DFT results

Within HSE, a complex of C at the P position and C at the P position in indium monophosphide (charge +1, spin 1/2, about Cs symmetry, nucleus: In with 3 P at 2.55 to 2.60 Å, with the most spin, mean of 2 alike) (remark: this charge is never the stable one; the isotropic part lacks core polarization) is found to have a Fermi contact hyperfine parameter a of ¹¹⁵In of 985 MHz and an anisotropic ¹¹⁵In hyperfine interaction constant b (A∥ = a + 2b) of 51.2 MHz.

Within HSE, a complex of N at the O position and N at the O position in bixbyite diindium trioxide (space group Ia-3) (charge +2, spin 1, about C2 symmetry, nucleus: In with 5 O at 2.11 to 2.20 Å and 1 N at 2.47 Å, 2.47 Å from the atom with the most spin, mean of 2 alike) (remark: the isotropic part lacks core polarization) is found to have a Fermi contact hyperfine parameter a of ¹¹⁵In of 62.6 MHz and an anisotropic ¹¹⁵In hyperfine interaction constant b (A∥ = a + 2b) of 9.31 MHz.